Calculated properties

LAK on r2SCAN geometries predicts that a Ga atom (neighbours O at 1.89, 1.90, 1.95, 2.02 and 2.03 Å; nearest metal Zn at 2.86 Å; 3.19 Å from the defect) at interstitial H (charge +1; as a hydroxyl; nearest metals Ga at 2.6 Å, In at 2.6 Å, Zn at 2.6 Å, Zn at 2.9 Å and Ga at 3.2 Å) in a-InGaZnO$_{4}$ (remark: such values missed their lab check; a learned potential made the glass; includes a lasting rearrangement of the glass) has a gallium-71 quadrupolar coupling C_Q of -14.9 MHz and an EFG asymmetry parameter η of 0.43.